Calculated properties

## InVCl3 (P63cm), transition: Néel
HSE06 fit to orders results
molecular-field Néel point (HSE06 fit to ordered spin states): 592 K
Curie-Weiss temperature from HSE06 energy mapping: -628 K
magnon bandwidth from HSE06 energy mapping: 99 meV